First-principles data

HSE06 run on an N dangling bond (backed by three Ga) with added F near the interface of Si3N4 on the polar faces of Al0.25Ga0.75N, 1.0 Å into the Al0.25Ga0.75N from interface 2, the N face, (000-1), of Al0.25Ga0.75N against Si3N4 (remark: one site in one model; the site was built around H, so may be tight; a lower structure may be missing; the passivant doesn't stay bonded at the defect; the defect moves or rebonds away from this site; its depth differs with its charge; not checked against measurements) finished: binding energy E_b referenced to an isolated F atom, positive for a bound state, with the defect charge unchanged at -1 = 2.38 eV, F binding energy relative to the gas-phase atom (positive when bound, E_F midway between the VBM and CBM of Al0.25Ga0.75N) = 2.38 eV, F binding energy E_b (free-atom reference, positive if bound, E_F at the Al0.25Ga0.75N CBM) = 4.05 eV
HISS run on F-decorated V_O near the interface of SiO2 on relaxed (unstrained) Si0.25Ge0.75(001), 0.0 Å into the amorphous SiO2 from interface 1 (remark: one site in one model; its depth differs with its charge; not checked against measurements) finished: binding energy E_b referenced to an isolated F atom, positive for a bound state, with the defect charge unchanged at 0 = 3.83 eV, binding energy E_b referenced to an isolated F atom, positive for a bound state, with the defect charge unchanged at -1 = 6.83 eV, F binding energy E_b (free-atom reference, positive if bound, E_F at the Si0.25Ge0.75 CBM) = 4.25 eV